Computed values

compound  case  theory  remark  result
aqueous cleavage of the Ti-N bond of Ti(OOH)(OH)2-NHTi(OH)3 (a cluster model of titanium nitride in peroxide) by HCl  3 additional explicit water molecules, 1 M preassociated etchant, incoming ligand binds to the metal first  ωB97M-V/SMD//B3LYP-D4  this method missed its lab check; the change with temperature is unreliable; rough, as its top isn't a saddle; the metal has fewer neighbors than in many solids, so may react far more easily than its film; the metal may hold too few waters; ωB97M-V's barriers on metals are below measured ones; forms with a further bridge, which can be much lower, were left out  Δ‡G at 80 °C (greatest increase from the reactants or any preceding local minimum) 60.4 kJ mol⁻¹; log10 of the per-bond transition state theory rate in s⁻¹ at 80 °C with 1 M preformed etchant complex 3.9
Si-Si bond oxidation of SiH(OSiH₃)(SiH₃)-SiH₃ (cluster model of silicon's native oxide) by H₂O₂ with HCl in aqueous solution  1 mol dm⁻³ preassociated etchant, 3 further water molecules treated explicitly, oxidation in one elementary step  ωB97M-V/SMD//B3LYP-D4  this method missed its lab check; the change with temperature is unreliable  Δ‡G at 80 °C (greatest increase from the reactants or any preceding local minimum) 123.7 kJ mol⁻¹; log10 of the per-bond transition state theory rate in s⁻¹ at 80 °C with 1 M preformed etchant complex -5.4
the aqueous cleavage of the Si-Cl bond of Si(SiH3)3-Cl (a cluster model of silicon after a halogen's etch) by acid hydrolysis with H3O⁺  2 further explicit waters, etchant at 1 mol/L, associative path  ωB97M-V/SMD//B3LYP-D4  this method missed its lab check; the change with temperature is unreliable; rough, as its top isn't a saddle; probably too high, as the hydronium must stay beside the bond  Δ‡G at 80 °C (greatest increase from the reactants or any preceding local minimum) 92.6 kJ mol⁻¹; lg(k/s⁻¹) per bond from Eyring theory at 80 °C and c(etchant) = 1 mol/L -0.8; Δ‡G at 160 °C (greatest increase from the reactants or any preceding local minimum) 106.3 kJ mol⁻¹; lg(k/s⁻¹) per bond from Eyring theory at 160 °C and c(etchant) = 1 mol/L 0.1
cleavage of the Si-O bond of SiH(SiH₃)₂-OH, a cluster model of silicon, by H₂O in aqueous solution  associative mechanism, in pure water, 3 extra water molecules treated explicitly  ωB97M-V/SMD//B3LYP-D4  this method missed its lab check; the change with temperature is unreliable  Δ‡G at 80 °C (greatest increase from the reactants or any preceding local minimum) 105.8 kJ mol⁻¹; lg(k/s⁻¹) per bond from Eyring theory in pure H2O at 80 °C -2.8; Δ‡G at 160 °C (greatest increase from the reactants or any preceding local minimum) 120.5 kJ mol⁻¹; lg(k/s⁻¹) per bond from Eyring theory in pure H2O at 160 °C -1.6
aqueous-phase oxidation of GeH(SiH₃)(OH)-SiH₃ (a model cluster for SiGe) with H₂SO₅ at the Ge-Si bond  1 mol dm⁻³ preassociated etchant, 3 further water molecules treated explicitly, oxidation in one elementary step  ωB97M-V/SMD//B3LYP-D4  this method missed its lab check; the change with temperature is unreliable; ωB97M-V's barriers for Ge and SiGe are far above those from measured etch rates  Δ‡G at 80 °C (greatest increase from the reactants or any preceding local minimum) 91.1 kJ mol⁻¹; log10 of the per-bond transition state theory rate in s⁻¹ at 80 °C with 1 M preformed etchant complex -0.6; Δ‡G at 130 °C (greatest increase from the reactants or any preceding local minimum) 100.6 kJ mol⁻¹; log10 of the per-bond transition state theory rate in s⁻¹ at 130 °C with 1 M preformed etchant complex -0.1
aqueous cleavage of the Si-O bond of Si(OH)3-OAs(OH)2 (a cluster model of arsenic-doped oxide) by F⁻ with NH4⁺  associative reaction path, 1 M etchant as a preformed complex, 3 added explicit waters  ωB97M-V/SMD//B3LYP-D4  this method missed its lab check; the change with temperature is unreliable  Δ‡G at 80 °C (greatest increase from the reactants or any preceding local minimum) 58.3 kJ mol⁻¹; log10 of the per-bond transition state theory rate in s⁻¹ at 80 °C with 1 M preformed etchant complex 4.2
acid hydrolysis of the Si–O bond in the SiO₂ cluster model Si(OSiH₃)(OH)₂-OSiH₃ by aqueous H₃O⁺  4 additional explicit H₂O, etchant at 1 mol L⁻¹, associative reaction path  ωB97M-V/SMD//B3LYP-D4  this method missed its lab check; the change with temperature is unreliable; probably too high, as the hydronium must stay beside the bond  Δ‡G at 80 °C (greatest increase from the reactants or any preceding local minimum) 93.5 kJ mol⁻¹; lg(k/s⁻¹) per bond from Eyring theory at 80 °C and c(etchant) = 1 mol/L -1.0; Δ‡G at 160 °C (greatest increase from the reactants or any preceding local minimum) 111.3 kJ mol⁻¹; lg(k/s⁻¹) per bond from Eyring theory at 160 °C and c(etchant) = 1 mol/L -0.5
oxidation of the Si-Si bond of cluster-model SiGe, SiF₃-Si(GeH₃)₃, by the HO₂⁻ ion in water  3 additional explicit water molecules, 1 M etchant, stepwise oxidation  ωB97M-V/SMD//B3LYP-D4  this method missed its lab check; the change with temperature is unreliable; another path, with a much lower barrier, may be taken instead  Δ‡G at 80 °C (greatest increase from the reactants or any preceding local minimum) 38.7 kJ mol⁻¹; lg(k/s⁻¹) per bond from Eyring theory at 80 °C and c(etchant) = 1 mol/L 7.1
H₂PO₄⁻-induced Si–O scission of Si(NH₂)₂(OH)-OSiH₃ (SiON cluster model) in water  3 additional explicit H₂O, etchant at 1 mol L⁻¹, associative reaction path  ωB97M-V/SMD//B3LYP-D4  this method missed its lab check; the change with temperature is unreliable; probably overstates the barrier, as another protonated group would leave first  ΔG‡(80 °C, largest rise from reactants or any earlier minimum, incl. off-path) 60.1 kJ mol⁻¹; lg(k/s⁻¹) per bond from Eyring theory at 80 °C and c(etchant) = 1 mol/L 4.0; ΔG‡(160 °C, largest rise from reactants or any earlier minimum, incl. off-path) 64.5 kJ mol⁻¹; lg(k/s⁻¹) per bond from Eyring theory at 160 °C and c(etchant) = 1 mol/L 5.2
the aqueous cleavage of the Si-N bond of SiF2-NH in the ring SiF2NH(SiH2NH) (a cluster model of silicon nitride) by water (helped by H3PO4)  3 further explicit waters, etchant at 1 mol/L, associative path  ωB97M-V/SMD//B3LYP-D4  this method missed its lab check; the change with temperature is unreliable; another path, with a much lower barrier, may be taken instead; ωB97M-V's Si-N barriers are far below those from measured etch rates  Δ‡G at 80 °C (greatest increase from the reactants or any preceding local minimum) 49.3 kJ mol⁻¹; lg(k/s⁻¹) per bond from Eyring theory at 80 °C and c(etchant) = 1 mol/L 5.6; Δ‡G at 160 °C (greatest increase from the reactants or any preceding local minimum) 68.0 kJ mol⁻¹; lg(k/s⁻¹) per bond from Eyring theory at 160 °C and c(etchant) = 1 mol/L 4.8
breaking of the Si-N bond of the SiN_x model cluster Si(NHSiH₃)(OH)₂-NHSiH₃ by the H₃PO₄/H₃O⁺ pair in water  associative reaction path, 1 M etchant as a preformed complex, 3 added explicit waters  ωB97M-V/SMD//B3LYP-D4  this method missed its lab check; the change with temperature is unreliable; ωB97M-V's Si-N barriers are far below those from measured etch rates  ΔG‡(80 °C, largest rise from reactants or any earlier minimum, incl. off-path) 37.2 kJ mol⁻¹; log10 of the per-bond transition state theory rate in s⁻¹ at 80 °C with 1 M preformed etchant complex 7.4; ΔG‡(160 °C, largest rise from reactants or any earlier minimum, incl. off-path) 55.2 kJ mol⁻¹; log10 of the per-bond transition state theory rate in s⁻¹ at 160 °C with 1 M preformed etchant complex 6.3
the aqueous cleavage of the Si-Si bond of SiF3-Si(OH)3 (a cluster model of silicon) by water  3 further explicit waters, in pure water, associative path  ωB97M-V/SMD//B3LYP-D4  this method missed its lab check; the change with temperature is unreliable  Δ‡G at 80 °C (greatest increase from the reactants or any preceding local minimum) 98.1 kJ mol⁻¹; lg(k/s⁻¹) per bond from Eyring theory in pure H2O at 80 °C -1.6; Δ‡G at 160 °C (greatest increase from the reactants or any preceding local minimum) 113.1 kJ mol⁻¹; lg(k/s⁻¹) per bond from Eyring theory in pure H2O at 160 °C -0.7
aqueous-phase oxidation of the Ge-Ge bond of Ge(OH)₃-GeH₃ (Ge cluster model) by H₂O₂ + NH₃  1 mol dm⁻³ preassociated etchant, 3 further water molecules treated explicitly, oxidation in more than one elementary step  ωB97M-V/SMD//B3LYP-D4  this method missed its lab check; the change with temperature is unreliable; probably too high, as this functional overestimates saddles with a long O-O bond; ωB97M-V's barriers for Ge and SiGe are far above those from measured etch rates  Δ‡G at 80 °C (greatest increase from the reactants or any preceding local minimum) 116.7 kJ mol⁻¹; log10 of the per-bond transition state theory rate in s⁻¹ at 80 °C with 1 M preformed etchant complex -4.4
HF₂⁻ attack on a SiF₃-OSiH₃ cluster representing SiO₂ with Si–O bond rupture in aqueous medium  6 additional explicit H₂O, etchant at 1 mol L⁻¹, associative reaction path  ωB97M-V/SMD//B3LYP-D4  this method missed its lab check; the change with temperature is unreliable  Δ‡G at 80 °C (greatest increase from the reactants or any preceding local minimum) 38.6 kJ mol⁻¹; lg(k/s⁻¹) per bond from Eyring theory at 80 °C and c(etchant) = 1 mol/L 7.2
the aqueous oxidation of the Si-H bond of SiH(SiH3)(OH)-H (a cluster model of silicon) by HO2⁻  3 further explicit waters, etchant at 1 mol/L, multistep oxidation  ωB97M-V/SMD//B3LYP-D4  this method missed its lab check; the change with temperature is unreliable; probably too high, as this functional overestimates saddles with a long O-O bond  Δ‡G at 80 °C (greatest increase from the reactants or any preceding local minimum) 62.6 kJ mol⁻¹; lg(k/s⁻¹) per bond from Eyring theory at 80 °C and c(etchant) = 1 mol/L 3.6
the aqueous cleavage of the Ga-O bond of GaCl2(H2O)-OGa(OH)2(H2O) (a cluster model of Ga2O3) by HF with H3O⁺  3 further explicit waters, etchant at 1 mol/L, its parts already together, a path on which the metal first binds the new group  ωB97M-V/SMD//B3LYP-D4  this method missed its lab check; the change with temperature is unreliable; rough, as its top isn't a saddle; the metal has fewer neighbors than in many solids, so may react far more easily than its film; the metal may hold too few waters; ωB97M-V's barriers on metals are below measured ones; forms with a further bridge, which can be much lower, were left out  Δ‡G at 80 °C (greatest increase from the reactants or any preceding local minimum) 25.5 kJ mol⁻¹; log10 of the per-bond transition state theory rate in s⁻¹ at 80 °C with 1 M preformed etchant complex 9.1
Si(GeH₃)(OH)₂-GeH₃ + HO₂⁻ reaction in aqueous solution (Si–Ge bond oxidation, SiGe cluster model)  stepwise oxidation mechanism, +1 explicit H2O, 1 M etchant  ωB97M-V/SMD//B3LYP-D4  this method missed its lab check; the change with temperature is unreliable; with so few waters the barrier may be far off; ωB97M-V's barriers for Ge and SiGe are far above those from measured etch rates  Δ‡G at 80 °C (greatest increase from the reactants or any preceding local minimum) 30.4 kJ mol⁻¹; lg(k/s⁻¹) per bond from Eyring theory at 80 °C and c(etchant) = 1 mol/L 8.4
cleavage of the Ge-H bond of GeH(SiH₃)₂-H (a cluster model of SiGe) by OH⁻ with N(CH₃)₄⁺ in aqueous solution  with 3 extra waters treated explicitly, 1 mol L⁻¹ preassembled etchant, direct pathway involving no adduct  ωB97M-V/SMD//B3LYP-D4  this method missed its lab check; the change with temperature is unreliable; rough, as its top isn't a saddle; ωB97M-V's barriers for Ge and SiGe are far above those from measured etch rates  Δ‡G at 80 °C (greatest increase from the reactants or any preceding local minimum) 133.3 kJ mol⁻¹; log10 of the per-bond transition state theory rate in s⁻¹ at 80 °C with 1 M preformed etchant complex -6.9
aqueous cleavage of the Si-C bond of Si(OH)F2-CH2SiH3 (a cluster model of SiC or SiCO) by OH⁻ with N(CH3)4⁺  associative reaction path, 1 M etchant as a preformed complex, 3 added explicit waters  ωB97M-V/SMD//B3LYP-D4  this method missed its lab check; the change with temperature is unreliable  Δ‡G at 80 °C (greatest increase from the reactants or any preceding local minimum) 126.6 kJ mol⁻¹; log10 of the per-bond transition state theory rate in s⁻¹ at 80 °C with 1 M preformed etchant complex -5.9
joint attack of HF and H₃O⁺ in water cleaving the Si-O bond in SiH(CH₃)₂-OSiH₃, a cluster representing a silylated oxide or low-k film  with 3 extra waters treated explicitly, 1 mol L⁻¹ preassembled etchant, direct pathway involving no adduct  ωB97M-V/SMD//B3LYP-D4  this method missed its lab check; the change with temperature is unreliable  Δ‡G at 80 °C (greatest increase from the reactants or any preceding local minimum) 80.1 kJ mol⁻¹; log10 of the per-bond transition state theory rate in s⁻¹ at 80 °C with 1 M preformed etchant complex 1.0
oxidation of the Ge-Si bond of GeH₂(OH)-SiH₃, a molecular model of SiGe, by CH₃C(O)OOH with HF in aqueous solution  1 mol dm⁻³ preassociated etchant, 3 further water molecules treated explicitly, oxidation in more than one elementary step  ωB97M-V/SMD//B3LYP-D4  this method missed its lab check; the change with temperature is unreliable; ωB97M-V's barriers for Ge and SiGe are far above those from measured etch rates  Δ‡G at 80 °C (greatest increase from the reactants or any preceding local minimum) 97.4 kJ mol⁻¹; log10 of the per-bond transition state theory rate in s⁻¹ at 80 °C with 1 M preformed etchant complex -1.5
cluster-model (Si10, H-capped, (100)-like) edge Si(OH)F-Si bond under oxidation by H₂O₂ with HCl in aqueous solution  1 mol dm⁻³ preassociated etchant, 3 further water molecules treated explicitly, oxidation in more than one elementary step  ωB97M-V/SMD//B3LYP-D4  this method missed its lab check; the change with temperature is unreliable  Δ‡G at 80 °C (greatest increase from the reactants or any preceding local minimum) 80.2 kJ mol⁻¹; log10 of the per-bond transition state theory rate in s⁻¹ at 80 °C with 1 M preformed etchant complex 1.0
aqueous cleavage of the Si-Si bond of SiH2-SiH2 in the ring SiH2(SiH2)4 (a cluster model of amorphous silicon) by HF  adduct-free direct pathway, 1 M etchant, 3 added explicit waters  ωB97M-V/SMD//B3LYP-D4  this method missed its lab check; the change with temperature is unreliable  Δ‡G at 80 °C (greatest increase from the reactants or any preceding local minimum) 113.1 kJ mol⁻¹; lg(k/s⁻¹) per bond from Eyring theory at 80 °C and c(etchant) = 1 mol/L -3.9
the aqueous cleavage of the Ge-O bond of GeF3-OSi(OH)3 (a cluster model of a silicate of Ge) by H3PO4  3 further explicit waters, etchant at 1 mol/L, associative path  ωB97M-V/SMD//B3LYP-D4  this method missed its lab check; the change with temperature is unreliable  Δ‡G at 80 °C (greatest increase from the reactants or any preceding local minimum) 55.3 kJ mol⁻¹; lg(k/s⁻¹) per bond from Eyring theory at 80 °C and c(etchant) = 1 mol/L 4.7; Δ‡G at 160 °C (greatest increase from the reactants or any preceding local minimum) 56.8 kJ mol⁻¹; lg(k/s⁻¹) per bond from Eyring theory at 160 °C and c(etchant) = 1 mol/L 6.1
the aqueous oxidation of the Zn-S bond of Zn(OH)(H2O)2-SH (a cluster model of ZnS) by Br2  3 further explicit waters, etchant at 1 mol/L, multistep oxidation  ωB97M-V/SMD//B3LYP-D4  this method missed its lab check; the change with temperature is unreliable; the metal has fewer neighbors than in many solids, so may react far more easily than its film; the metal may hold too few waters; ωB97M-V's barriers on metals are below measured ones  Δ‡G at 80 °C (greatest increase from the reactants or any preceding local minimum) 51.2 kJ mol⁻¹; lg(k/s⁻¹) per bond from Eyring theory at 80 °C and c(etchant) = 1 mol/L 5.3
aqueous Si-Si bond oxidation reaction Si(SiH₃)(OH)₂-SiH₃ + H₂O₂ (cluster model of silicon)  single-step oxidation, etchant concentration 1 mol L⁻¹, no added explicit H2O  ωB97M-V/SMD//B3LYP-D4  this method missed its lab check; the change with temperature is unreliable; probably too high, as this functional overestimates saddles with a long O-O bond  Δ‡G at 80 °C (greatest increase from the reactants or any preceding local minimum) 142.7 kJ mol⁻¹; lg(k/s⁻¹) per bond from Eyring theory at 80 °C and c(etchant) = 1 mol/L -8.2
aqueous cleavage of the Si-O bond of Si(C(CH3)3)(CH3)2-OSiH3 (a cluster model of a silylated oxide or low-k film) by water  in neat water with 3 additional explicit waters, direct route without adduct formation  ωB97M-V/SMD//B3LYP-D4  this method missed its lab check; the change with temperature is unreliable  Δ‡G at 80 °C (greatest increase from the reactants or any preceding local minimum) 169.2 kJ mol⁻¹; lg(k/s⁻¹) per bond from Eyring theory in pure H2O at 80 °C -12.2; Δ‡G at 160 °C (greatest increase from the reactants or any preceding local minimum) 183.3 kJ mol⁻¹; lg(k/s⁻¹) per bond from Eyring theory in pure H2O at 160 °C -9.2
the aqueous cleavage of the Si-O bond of Si(C6H5)(OH)2-OSiH3 (a cluster model of a low-k film or a silane's monolayer) by HF  3 further explicit waters, etchant at 1 mol/L, associative path  ωB97M-V/SMD//B3LYP-D4  this method missed its lab check; the change with temperature is unreliable  Δ‡G at 80 °C (greatest increase from the reactants or any preceding local minimum) 63.5 kJ mol⁻¹; lg(k/s⁻¹) per bond from Eyring theory at 80 °C and c(etchant) = 1 mol/L 3.5
breaking of the silicon-oxygen (Si-O) bond of Si(C₆H₅)(OH)₂-OSiH₃, a cluster model of a low-k film or a silane monolayer, by the F⁻ anion in water  3 additional explicit H₂O, etchant at 1 mol L⁻¹, associative reaction path  ωB97M-V/SMD//B3LYP-D4  this method missed its lab check; the change with temperature is unreliable  Δ‡G at 80 °C (greatest increase from the reactants or any preceding local minimum) 70.3 kJ mol⁻¹; lg(k/s⁻¹) per bond from Eyring theory at 80 °C and c(etchant) = 1 mol/L 2.5
reaction of H₃PO₄ with AlCl₂(H₂O)–NH₂ (model compound for AlN) that cleaves the Al–N linkage in aqueous solution  microsolvated by 3 extra waters, 1 mol/L etchant, metal binds the entering ligand first  ωB97M-V/SMD//B3LYP-D4  this method missed its lab check; the change with temperature is unreliable; the metal has fewer neighbors than in many solids, so may react far more easily than its film; the metal may hold too few waters; ωB97M-V's barriers on metals are below measured ones  Δ‡G at 80 °C (greatest increase from the reactants or any preceding local minimum) 64.9 kJ mol⁻¹; lg(k/s⁻¹) per bond from Eyring theory at 80 °C and c(etchant) = 1 mol/L 3.3; Δ‡G at 160 °C (greatest increase from the reactants or any preceding local minimum) 65.5 kJ mol⁻¹; lg(k/s⁻¹) per bond from Eyring theory at 160 °C and c(etchant) = 1 mol/L 5.1
oxidation by H₂O₂(aq) combined with H₃O⁺ of the gallium-arsenic bond in the Ga(OH)₂(H₂O)-AsH₂ cluster used to model GaAs  1 mol dm⁻³ preassociated etchant, 3 further water molecules treated explicitly, oxidation in more than one elementary step  ωB97M-V/SMD//B3LYP-D4  this method missed its lab check; the change with temperature is unreliable; probably too high, as this functional overestimates saddles with a long O-O bond; the metal has fewer neighbors than in many solids, so may react far more easily than its film; the metal may hold too few waters; ωB97M-V's barriers on metals are below measured ones  Δ‡G at 80 °C (greatest increase from the reactants or any preceding local minimum) 106.0 kJ mol⁻¹; log10 of the per-bond transition state theory rate in s⁻¹ at 80 °C with 1 M preformed etchant complex -2.8
aqueous-phase oxidation of Cd(OH)(H₂O)₂-SH (a model cluster for CdS) with Br₂ at the Cd-S bond  3 additional explicit water molecules, 1 M etchant, stepwise oxidation  ωB97M-V/SMD//B3LYP-D4  this method missed its lab check; the change with temperature is unreliable; the metal has fewer neighbors than in many solids, so may react far more easily than its film; the metal may hold too few waters; ωB97M-V's barriers on metals are below measured ones  Δ‡G at 80 °C (greatest increase from the reactants or any preceding local minimum) 36.2 kJ mol⁻¹; lg(k/s⁻¹) per bond from Eyring theory at 80 °C and c(etchant) = 1 mol/L 7.5